Calculated properties

## tetragonal bismuth oxybromide, temperature: 300 K
r2SCAN+rVV10 results
cubic-to-harmonic force ratio in percent at classical thermal displacements: 15
four-phonon percentage of the total scattering rate of heat-carrying phonons: 13
percentage of lattice thermal conductivity from wave-like tunnelling: 3

## Tb2Cu(SO4)2(TeO3)2 (space group P-1), at 600 K
r2SCAN results
cubic-to-harmonic force ratio in percent at classical thermal displacements: 19
four-phonon percentage of the total scattering rate of heat-carrying phonons: 25
percentage of lattice thermal conductivity from wave-like tunnelling: 33

## NiFeTa4O12 (space group Cmmm), at 300 K
r2SCAN+U results
cubic-to-harmonic force ratio in percent at classical thermal displacements: 14
four-phonon percentage of the total scattering rate of heat-carrying phonons: 14
percentage of lattice thermal conductivity from wave-like tunnelling: 10

## orthorhombic CrCa$_{3}$N$_{3}$ (space group Cmcm, no. 63), temperature: 300 K
r2SCAN results
cubic-to-harmonic force ratio in percent at classical thermal displacements: 18
four-phonon percentage of the total scattering rate of heat-carrying phonons: 8
percentage of lattice thermal conductivity from wave-like tunnelling: 4

## Sr4SnO6 (space group R-3c), at 600 K
r2SCAN results
cubic-to-harmonic force ratio in percent at classical thermal displacements: 23
four-phonon percentage of the total scattering rate of heat-carrying phonons: 14
percentage of lattice thermal conductivity from wave-like tunnelling: 28

## triclinic VIn$_{2}$ZnO$_{6}$ (space group P1, no. 1), temperature: 600 K
r2SCAN+U results
cubic-to-harmonic force ratio in percent at classical thermal displacements: 23
four-phonon percentage of the total scattering rate of heat-carrying phonons: 14
percentage of lattice thermal conductivity from wave-like tunnelling: 20

## cubic ordered Mg$_{0.75}$Cd$_{0.25}$Se (space group P-43m, no. 215), temperature: 300 K
r2SCAN+rVV10 results
cubic-to-harmonic force ratio in percent at classical thermal displacements: 22
four-phonon percentage of the total scattering rate of heat-carrying phonons: 17
percentage of lattice thermal conductivity from wave-like tunnelling: 1

## monoclinic MoTaCa$_{2}$O$_{6}$ (space group P2$_{1}$/c, no. 14), temperature: 300 K
r2SCAN+U results
cubic-to-harmonic force ratio in percent at classical thermal displacements: 15
four-phonon percentage of the total scattering rate of heat-carrying phonons: 8
percentage of lattice thermal conductivity from wave-like tunnelling: 8

## AgKRbF6 (space group Cm), evaluated at temperature T = 300 K
r2SCAN results
cubic-to-harmonic force ratio in percent at classical thermal displacements: 23
four-phonon percentage of the total scattering rate of heat-carrying phonons: 19
percentage of lattice thermal conductivity from wave-like tunnelling: 21

## rhombohedral ordered SrSe$_{0.75}$S$_{0.25}$ (space group R-3m, no. 166), temperature: 600 K
r2SCAN+rVV10 results
cubic-to-harmonic force ratio in percent at classical thermal displacements: 27
four-phonon percentage of the total scattering rate of heat-carrying phonons: 19
percentage of lattice thermal conductivity from wave-like tunnelling: 6

## monoclinic NiTeO$_{4}$ (space group P2$_{1}$/c, no. 14), temperature: 300 K
r2SCAN+U results
cubic-to-harmonic force ratio in percent at classical thermal displacements: 13
four-phonon percentage of the total scattering rate of heat-carrying phonons: 4
percentage of lattice thermal conductivity from wave-like tunnelling: 1

## BiNbO4 (space group Pnna), at 300 K
r2SCAN results
cubic-to-harmonic force ratio in percent at classical thermal displacements: 14
four-phonon percentage of the total scattering rate of heat-carrying phonons: 14
percentage of lattice thermal conductivity from wave-like tunnelling: 20

## trigonal MoAl$_{2}$Sr$_{3}$O$_{9}$ (space group P-3m1, no. 164), temperature: 600 K
r2SCAN results
cubic-to-harmonic force ratio in percent at classical thermal displacements: 18
four-phonon percentage of the total scattering rate of heat-carrying phonons: 13
percentage of lattice thermal conductivity from wave-like tunnelling: 24

## orthorhombic YLu$_{7}$O$_{12}$ (space group I2$_{1}$2$_{1}$2$_{1}$, no. 24), temperature: 300 K
r2SCAN results
cubic-to-harmonic force ratio in percent at classical thermal displacements: 14
four-phonon percentage of the total scattering rate of heat-carrying phonons: 2
percentage of lattice thermal conductivity from wave-like tunnelling: 5

## tetragonal arsenic pentoxide (As$_{2}$O$_{5}$) (space group P4$_{1}$2$_{1}$2, no. 92), temperature: 600 K
r2SCAN results
cubic-to-harmonic force ratio in percent at classical thermal displacements: 18
four-phonon percentage of the total scattering rate of heat-carrying phonons: 20
percentage of lattice thermal conductivity from wave-like tunnelling: 26

## Mg2FeO4 (space group Cmmm), at 300 K
r2SCAN+U results
cubic-to-harmonic force ratio in percent at classical thermal displacements: 14
four-phonon percentage of the total scattering rate of heat-carrying phonons: 4
percentage of lattice thermal conductivity from wave-like tunnelling: 1

## tetragonal VTaHfO$_{6}$ (space group P4$_{2}$nm, no. 102), temperature: 300 K
r2SCAN+U results
cubic-to-harmonic force ratio in percent at classical thermal displacements: 14
four-phonon percentage of the total scattering rate of heat-carrying phonons: 5
percentage of lattice thermal conductivity from wave-like tunnelling: 6

## orthorhombic ordered Sn$_{0.5}$Ge$_{0.5}$Se (space group Pmn2$_{1}$, no. 31), temperature: 600 K
r2SCAN+rVV10 results
cubic-to-harmonic force ratio in percent at classical thermal displacements: 30
four-phonon percentage of the total scattering rate of heat-carrying phonons: 23
percentage of lattice thermal conductivity from wave-like tunnelling: 10

## orthorhombic Cs$_{2}$Se$_{3}$ (space group Cmc2$_{1}$, no. 36), temperature: 300 K
r2SCAN+rVV10 results
cubic-to-harmonic force ratio in percent at classical thermal displacements: 28
four-phonon percentage of the total scattering rate of heat-carrying phonons: 12
percentage of lattice thermal conductivity from wave-like tunnelling: 17

## monoclinic ZrCu$_{2}$Ca$_{2}$S$_{5}$ (space group C2/m, no. 12), temperature: 300 K
r2SCAN results
cubic-to-harmonic force ratio in percent at classical thermal displacements: 22
four-phonon percentage of the total scattering rate of heat-carrying phonons: 13
percentage of lattice thermal conductivity from wave-like tunnelling: 16

## orthorhombic Bi$_{2}$ZnCaBa (space group Cmc2$_{1}$, no. 36), temperature: 300 K
r2SCAN+rVV10 results
cubic-to-harmonic force ratio in percent at classical thermal displacements: 21
four-phonon percentage of the total scattering rate of heat-carrying phonons: 9
percentage of lattice thermal conductivity from wave-like tunnelling: 6

## monoclinic AlCuSeS (space group Cc, no. 9), temperature: 300 K
r2SCAN results
cubic-to-harmonic force ratio in percent at classical thermal displacements: 20
four-phonon percentage of the total scattering rate of heat-carrying phonons: 11
percentage of lattice thermal conductivity from wave-like tunnelling: 2

## orthorhombic HfScAgS$_{4}$ (space group Imma, no. 74), temperature: 600 K
r2SCAN results
cubic-to-harmonic force ratio in percent at classical thermal displacements: 28
four-phonon percentage of the total scattering rate of heat-carrying phonons: 16
percentage of lattice thermal conductivity from wave-like tunnelling: 19

## KCrSe2 (space group R-3m), at 300 K
r2SCAN results
cubic-to-harmonic force ratio in percent at classical thermal displacements: 19
four-phonon percentage of the total scattering rate of heat-carrying phonons: 12
percentage of lattice thermal conductivity from wave-like tunnelling: 2

## rhombohedral PuLi$_{8}$O$_{6}$ (space group R-3, no. 148), temperature: 300 K
r2SCAN results
cubic-to-harmonic force ratio in percent at classical thermal displacements: 18
four-phonon percentage of the total scattering rate of heat-carrying phonons: 8
percentage of lattice thermal conductivity from wave-like tunnelling: 22

## λ-lanthanum borate, temperature: 300 K
r2SCAN results
cubic-to-harmonic force ratio in percent at classical thermal displacements: 14
four-phonon percentage of the total scattering rate of heat-carrying phonons: 6
percentage of lattice thermal conductivity from wave-like tunnelling: 7

## orthorhombic Sc$_{2}$TeS$_{2}$ (space group Immm, no. 71), temperature: 600 K
r2SCAN+rVV10 results
cubic-to-harmonic force ratio in percent at classical thermal displacements: 25
four-phonon percentage of the total scattering rate of heat-carrying phonons: 25
percentage of lattice thermal conductivity from wave-like tunnelling: 8

## monoclinic ordered Sr$_{0.2}$Ca$_{0.8}$O (space group C2/m, no. 12), temperature: 300 K
r2SCAN results
cubic-to-harmonic force ratio in percent at classical thermal displacements: 14
four-phonon percentage of the total scattering rate of heat-carrying phonons: 8
percentage of lattice thermal conductivity from wave-like tunnelling: 5

## monoclinic Bi$_{2}$Te$_{2}$S (space group P2$_{1}$/m, no. 11), temperature: 300 K
r2SCAN+rVV10 results
cubic-to-harmonic force ratio in percent at classical thermal displacements: 23
four-phonon percentage of the total scattering rate of heat-carrying phonons: 14
percentage of lattice thermal conductivity from wave-like tunnelling: 18

## tetragonal Ga$_{2}$MgSiAs$_{4}$ (space group I-42m, no. 121), temperature: 600 K
r2SCAN results
cubic-to-harmonic force ratio in percent at classical thermal displacements: 24
four-phonon percentage of the total scattering rate of heat-carrying phonons: 16
percentage of lattice thermal conductivity from wave-like tunnelling: 1

## monoclinic In$_{3}$ScS$_{6}$ (space group P2$_{1}$/m, no. 11), temperature: 300 K
r2SCAN results
cubic-to-harmonic force ratio in percent at classical thermal displacements: 19
four-phonon percentage of the total scattering rate of heat-carrying phonons: 9
percentage of lattice thermal conductivity from wave-like tunnelling: 27

## hexagonal Mo$_{3}$WTe$_{2}$Se$_{6}$ (space group P-6m2, no. 187), temperature: 600 K
r2SCAN+rVV10 results
cubic-to-harmonic force ratio in percent at classical thermal displacements: 18
four-phonon percentage of the total scattering rate of heat-carrying phonons: 4
percentage of lattice thermal conductivity from wave-like tunnelling: 0.00